Simulation summary

Calculations on a missing silicon atom in orthorhombic titanium disilicide in Fddd (a < b < c) with r2SCAN + dilute-defect thermodynamics (remark: this method missed its lab check on diffusion in compounds) yield an effective formation energy at 300 °C in the stoichiometric crystal of 2.46 eV, an effective defect formation energy E_f,eff from the local Arrhenius slope of concentration at 300 °C, off-stoichiometric with 0.2 at.% excess Si of 3.53 eV and an effective defect formation energy E_f,eff from the local Arrhenius slope of concentration at 300 °C, off-stoichiometric with 0.2 at.% excess Ti of 1.68 eV.
Calculations on the aluminum self-interstitial in cubic zirconium trialuminide in Pm-3m (near-⟨001⟩ Al-Al split interstitial on the Al site) with RPBE + dilute-defect thermodynamics (remark: not checked against measurements) yield an effective formation energy at 300 °C in the stoichiometric crystal of 3.21 eV, an effective defect formation energy E_f,eff from the local Arrhenius slope of concentration at 300 °C, off-stoichiometric with 0.2 at.% excess Al of 3.01 eV and an effective defect formation energy E_f,eff from the local Arrhenius slope of concentration at 300 °C, off-stoichiometric with 0.2 at.% excess Zr of 3.40 eV.